GGA-PBEsol run on AlWCN (space group P3m1, #156) (remark: without LO-TO splitting) finished: ω_max(Γ) = 761 cm⁻¹
PET-MAD-S 1.6 (machine-learned potential) run on ordered GaTe0.5Se0.5 (space group P4/mbm, #127) finished: highest Gamma-point phonon wavenumber of the calculated cell = 261.5 cm⁻¹, relative energy E_rel (reference: Fmmm ordering) = -6.953 meV atom⁻¹
PET-OMAD-S+D3(BJ) (machine-learned potential) run on ordered AlTe0.5Se0.25S0.25 (space group P3m1, #156) (remark: without LO-TO splitting) finished: ω_max(Γ) = 450 cm⁻¹
GGA-PBEsol run on geikielite (magnesium titanate), -3% uniaxial strain along [11-20] (remark: doubtful) finished: direction-averaged hole mass m_h (harmonic mean) = 1.691 m₀